Calculated properties

With r2SCAN+rVV10, we obtain for As2Se3 [P-31c] a N(EF) of 0.025 per eV per atom.
Calculations on PaTl2K3Se6 [C2/m] with r2SCAN+rVV10 yield a N(EF) of 0.24 per eV per atom.
With r2SCAN, we obtain for Co2CeSi2 [I4/mmm] a N(EF) of 0.87 per eV per atom.
Calculations on RuLu2B6 [Pbam] with r2SCAN yield a N(EF) of 0.091 per eV per atom.
Calculations on Al2PtPdBa [P4/nmm] with r2SCAN yield a N(EF) of 0.56 per eV per atom.
With r2SCAN, we obtain for NiTi2Sb2 [P63/mmc] a N(EF) of 0.44 per eV per atom.
With r2SCAN+rVV10, we obtain for Po3Br [P-1] a N(EF) of 0.037 per eV per atom.
With r2SCAN, we obtain for AlTaB4 [Immm] a N(EF) of 0.15 per eV per atom.